Simulation summary

Crystal & Case & Functional & Remark & Result \\
\hline
silylated amorphous SiO$_2$ at coverages of 2.1 nm⁻² for OSi(CH3)3 and 2.1 nm⁻² for OH & band of the O-H stretch of weakly hydrogen-bonded OH bonded to Si (2 modes per cell), simulation cell of 1.5 nm² & PBEsol & not checked against measurements; one small patch, and a learned potential made the glass; rough, from few k-points & total in-plane IR intensity per cell (both components added) 940 km/mol \\
H-capped (001) face of silicon with 2×1 periodicity & band of the rock of SiH2 bonded to two Si (mixed with the rock of GeH2 bonded to two Si; one mode per cell) at the reacting site before the step H* + H* → H2(g) (with one atom from each of two neighbouring top atoms that aren't dimerised (SiH-H and GeH-H); each site atom also has an outer H), simulation cell of 2.4 nm² & r²SCAN+rVV10 & not checked against measurements; this method's intensities are noisy on Si and Ge, and weak ones by twofold or more; less sure, as it couples to atoms that were held & out-of-plane IR intensity per cell 0.1 km/mol \\